Simulation summary

* m-HfO<sub>2</sub>, complex of N incorporated on the O sublattice and Y incorporated on the Hf sublattice, charge +4, at a 3-fold site of O, C1 symmetry, local vibrational mode: the highest of 3, mainly a stretch of O-N: r²SCAN (remark: its lab check passed, but had no case like this) Δω<sub>harm</sub> (¹⁴N → ¹⁵N at the defect N) -25.2 1/cm, change in harmonic vibrational frequency on ¹⁸O labelling of one ¹⁶O lying 1.25 Å from the N of the defect -31.0 1/cm
* reduced-density amorphous InGaZnO<sub>4</sub> (ρ = 4.75 g cm⁻³), Zn atom (bonded to 4 O; 2.80 Å from the defect) at an O vacancy (charge +2; the missing O was bonded to 2 In and 1 Ga; nearest metals Ga at 2.0 Å, In at 2.4 Å, Zn at 2.8 Å, Ga at 2.8 Å and In at 2.8 Å): r²SCAN (remark: such values missed their lab check; a learned potential made the glass; includes a lasting rearrangement of the glass) electric quadrupole interaction constant C_Q(⁶⁷Zn) 33.0 MHz, quadrupole asymmetry parameter η 0.29
* amorphous SiO2, one Ne atom, at one cell's bottleneck, in a ring of 9 Si and 9 O atoms, centred 2.22 Å from the nearest atom of the undisturbed glass, closest contact Ne to O 2.41 Å: r2SCAN+rVV10 (remark: not checked against measurements; a learned potential made the glass) activation energy of permeability (peak of the lowest-barrier path across the glass, gas-phase reference) 0.29 eV, diffusion barrier (highest point on the lowest-barrier path through the glass, relative to the lowest-energy site) 0.44 eV, zero-point vibrational energy correction to the permeation barrier height 0.03 eV
* H-terminated Si(100)-(2×1) (one H per dimer atom), surface Si atom (bonded to 3 Si, and to Hf of the adsorbate; level with the adsorbate-free surface's top heavy atom) beside the adsorbed product of the step Si-H* + HfCl4 → Si-HfCl3* + HCl, adsorbate coverage of 0.85 per nm²: HSE06 ΔSCF on r2SCAN+rVV10 geometries (remark: its lab check passed, but had no case like this; the product may have lower forms) BE(Si 2p3/2) relative to E<sub>vac</sub> of the surface prior to adsorption (single-line experimental calibration) 103.74 eV, ΔE<sub>B</sub>(Si 2p3/2) relative to the substrate line -0.17 eV
* SiHF adsorbed on Ru(0001): RPBE//rev-vdW-DF2 (remark: the same calculation in rev-vdW-DF2 missed its lab check; a bond is so stretched that an adsorbate may be little more than its pieces; some starts fell apart, so it may be short-lived) formation energy E<sub>f</sub> with respect to gaseous HF, SiH<sub>4</sub> and H<sub>2</sub> -2.53 eV
* H<sub>2</sub>O/a-Si<sub>3</sub>N<sub>4</sub> (4.3 F nm⁻², 4.3 NH nm⁻²), adsorbed without dissociation, 0.86/nm²: rev-vdW-DF2//r2SCAN+rVV10 (remark: not checked against measurements; one small patch, and a learned potential made the glass; the surface is metastable, as it has a lower form; at best metastable, as a reacted form is lower in r2SCAN+rVV10) adsorbate binding energy E<sub>b</sub> (more negative = stronger binding) -0.56 eV
* gaseous InMe2(iPr)⁻, doublet, anion of: isopropyldimethylindium: ωB97X-D3(BJ) In Hirshfeld charge 0.11 e, Hirshfeld fragment charge per coordinated methyl group -0.36 e, iPr group charge (Hirshfeld) -0.39 e, In Hirshfeld spin population 0.73, Hirshfeld ρ<sub>s</sub> per Me ligand 0.08, Hirshfeld spin population on the isopropyl ligand 0.10
* *CH<sub>3</sub>CH<sub>2</sub>CH<sub>2</sub> → *CH<sub>3</sub>CHCH<sub>2</sub> + *H on Al<sub>3</sub>Ta(110) (Al-terminated): r2SCAN+rVV10//rev-vdW-DF2 (remark: the same calculation in rev-vdW-DF2 missed its lab check) transition-state energy relative to the adsorbed reactant 1.15 eV
* sinoite (Si<sub>2</sub>N<sub>2</sub>O), complex of P incorporated on the Si sublattice and interstitial H, C1-symmetric defect with net charge -2: RPBE at r2SCAN's lattice (remark: may depend on the cell's size and k-points) bond length r(H–N) in the defect centre 1.081 angstrom, H···O distance from the defect H atom to the nearest acceptor it points toward 1.625 angstrom
* bare (110) face of tungsten, tetrakis(dimethylamido)molybdenum adsorbed on a full inhibitor layer of acetylacetone (enol) (bound by Hacac → C5H7O2* + ½ H2; 2.7 per nm²), less one molecule per cell,, 1.48 nm² supercell: rev-vdW-DF2//r2SCAN+rVV10 (remark: not checked against measurements; it binds more strongly between the inhibitors; its electronic state is in doubt) molecular E<sub>ads</sub>, negative for exothermic adsorption -1.00 eV
* alpha-Al<sub>2</sub>O<sub>3</sub> (R-3c, #167), interstitial N, charge 0, spin 1/2, about C1 symmetry, nucleus: Al with 5 O at 1.80 to 2.00 Å and 1 N at 2.04 Å, 2.04 Å from the atom with the most spin: DD-PBE0 on HSE06 geometries aluminum-27 nuclear quadrupole coupling eQV_zz/h -3.73 MHz, Voronoi spin population of the atom 0.029 electrons
* MoCl4 adsorbed on Mo(110): rev-vdW-DF2 (remark: this method missed its lab check; some starts fell apart, so it may be short-lived) adsorption energy ΔE<sub>ads</sub> (exothermic negative) -5.74 eV, formation energy E<sub>f</sub> with respect to solid molybdenum and gaseous HCl and H<sub>2</sub> -6.21 eV
* gas-phase CHF<sub>2</sub>⁺ production via e⁻ + CHF<sub>2</sub>CF<sub>2</sub> → CHF<sub>2</sub>⁺ + CF<sub>2</sub> + 2e⁻, parent molecule: 1,1,2,2-tetrafluoroethyl radical: CCSD(T)//ωB97X-D3(BJ) (remark: not checked against measurements) thermochemical threshold at 0 K 10.94 eV
* 3C-SiC (F-43m, #216), Ir incorporated on the C sublattice, in the q = +1 charge state: HSE (remark: from a small supercell, whose images affect the defect strongly) shortest Ir–Si distance around Ir (×4) 2.19 angstrom, harmonic iridium–silicon stretch constant for the 4 closest silicon atoms 20.5 eV/Å²
* sphalerite ZnSe, Ge incorporated on the Zn sublattice: G₀W₀@r2SCAN + r2SCAN relaxation energies (remark: the host's gap may be too narrow; not converged with the cell's size; not checked against measurements) (2+/+) double donor level above the valence band 1.25 eV, (+/0) donor level above the valence band 1.49 eV
* a free-standing (011) film of 8 cation layers cut from polar orthorhombic (Pca21) ZrO2, polar axis c, with 2 × (O replaced by 2 F) on each face per 38 Å² cell: r2SCAN on r2SCAN+rVV10 geometries (remark: not checked against measurements; it may have no barrier to the lower form; only metastable) E<sub>vac</sub>(P+ face) − E<sub>vac</sub>(P− face) -1.45 eV